Computed values

- AgCd2InSe4 in I-42m: MS0 volume per atom 28.5 Å³ per atom
- K2CdSnI6 in R3, -1% biaxial strain in the (0001) plane: DFT (PBEsol) CBM effective mass 0.35 m₀
- aluminum sulfide in I41md: WC CBM effective mass 0.45 m₀
- AuGeSb in F-43m: DFT (PBEsol) (remark: without LO-TO splitting) highest optical phonon frequency at Γ 120 1/cm
- BeSnPBi in Cc: HSE06 hybrid DFT (remark: without LO-TO splitting) highest optical phonon frequency at Γ 592 1/cm
- K2SnAs2 in Ibam: DFT (PBEsol) bulk modulus B_0 20 GPa
- Zr2HfRh3 in Immm: PET-OMat-S (machine-learned potential) lowest zone-center optical phonon frequency (negative if imaginary) 85.19 1/cm
- ReVS2Se2 in P-6m2: rVV10 density of electronic states g(E) within roughly 0.2 eV on either side of the Fermi level 0.899 states/eV per atom, spin polarization ratio near the Fermi energy -14.90 %, isotropic shear modulus μ (Hill approximation) 32.02 GPa, VRH Young's modulus 79.05 GPa, single-crystal elastic constant C11 121.5 GPa, single-crystal elastic constant C12 13.72 GPa
- MgMoN2 in P-6m2: r2SCAN meta-GGA density of electronic states g(E) within roughly 0.4 eV on either side of the Fermi level 0.368 states/eV per atom, total-energy difference E − E(ordered P63/mmc) 487.2 meV atom⁻¹
- AgInSb in I4mm: rev-vdW-DF2 (remark: doubtful: it includes the strain energy of another functional's geometry) formation energy from the elements 0.13 eV/atom
- CoPd5 in Amm2: HSE03 theoretical E_gap 0.00 eV
- Mn5FeC2 in Pmn21, at 6 GPa: DFT (PBEsol) theoretical E_gap 0.00 eV
- AuSi2 in I4/mmm: r2SCAN meta-GGA calculated density 8.160 g/cm^3, avg. NN distance r_NN 2.488 Å, length of lattice vector a 3.703 Å, c lattice constant 7.513 Å, closest interatomic contact involving gold 2.521 Å
- BaIn4GeSi2 in P4/mmm: BEEF-vdW volume per atom 27.5 Å³ per atom
- NaZnPbSb in F-43m: DFT-LDA formation energy from the elements 0.02 eV/atom
- Sr5Bi2OS in P4/mmm: PBEsol+D3(BJ) (remark: doubtful: it includes the strain energy of another functional's geometry) formation energy from the elements -1.67 eV/atom
- ordered SnSe0.6Te0.4 in R-3m: MACE-MPA-0 (machine-learned potential) isotropic shear modulus μ (Hill approximation) 20.43 GPa, VRH Young's modulus 52.86 GPa, single-crystal elastic constant C11 69.92 GPa, single-crystal elastic constant C12 25.31 GPa, single-crystal elastic constant C13 34.94 GPa, single-crystal elastic constant C33 54.91 GPa
- Co5Si in P-3m1: PBEsol+SOC density of electronic states g(E) within roughly 0.2 eV on either side of the Fermi level 1.504 states/eV per atom, largest single-site spin moment (m_max) 1.660 μB, largest absolute orbital contribution to an atom's magnetic moment 0.086 μB
- Ba2SrIn3Ge3H3 in R3: MS1 formation energy from the elements -0.48 eV/atom
- Mg2CdZnTe4 in I-42m, +2% biaxial strain in the (001) plane: HSE06 hybrid DFT perpendicular strain ε_⊥ along the (001) normal -2.605 %
- Heusler VNi2Al: DFT (PBEsol) formation energy from the elements -0.40 eV/atom
- Sn2TaSe4Te2 in P3m1: DFT-LDA (remark: doubtful: it includes the strain energy of another functional's geometry) formation energy from the elements -0.16 eV/atom
- YIrIn in C2/m: r2SCAN meta-GGA volume per atom 22.2 Å³ per atom
- Ta4N3 in I4/mmm: DFT (PBEsol) density of electronic states g(E) within roughly 0.2 eV on either side of the Fermi level 0.326 states/eV per atom